| crystal | symmetry | functional | result |
|---|---|---|---|
| CaAl2O4 | P21/m | DFT-r2SCAN | computed widest band gap in the vicinity of the Fermi level 5.665 eV; computed HOMO-LUMO gap 5.665 eV |
| HfTa$_{2}$SiGe | Pmc2$_{1}$ | SCAN+rVV10 | density of electronic states g(E) within roughly 0.4 eV on either side of the Fermi level 0.281 states/eV per atom; formation energy referenced to the P4/mbm phases of HfTa$_{2}$Si$_{2}$ and HfTa$_{2}$Ge$_{2}$ -0.257 meV/atom |
| Ag2V3S6Te | P-62m | DFT-r2SCAN | density of electronic states g(E) within roughly 0.4 eV on either side of the Fermi level 0.433 states/eV per atom |
| spinel cadmium aluminum oxide | Fd-3m | DFT (LDA) | mean atomic volume 10 Å^3/atom |